Simulation summary

Crystal, System, Method, Remark, "Rh 3d5/2 core-level binding energy (CLBE, Fermi-level reference, aligned to one measured peak) [eV]", Rhodium 3d5/2 core-electron binding energy shift (ΔCEBE) from the same level in the substrate [eV]
clean Rh(111) surface, "surface Rh atom (bonded to 9 Rh, and to P of the adsorbate; level with the adsorbate-free surface's top heavy atom; one of 2 alike) beside reacted PCl3 (split into P (on Rh) and 3 × Cl (on Rh)), at a coverage of 1.01/nm²", PBEsol ΔSCF on r²SCAN+rVV10 geometries, "its lab check passed, but had no case like this; other products may be lower", 307.02, -0.20